Computed values

Formula & Space group & Functional & Crystal density [g cm⁻³] & avg. NN distance r$_{NN}$ [Å] & Unit-cell edge length a [Å] & Unit-cell parameter b [Å] & Cell parameter along the c axis [Å] & β (conventional cell) [deg] \\
\hline
monoclinic Zr$_{2}$HfO & C2, No. 5 & r2SCAN meta-GGA & 8.871 & 2.250 & 5.596 & 9.773 & 5.161 & 90.72 \\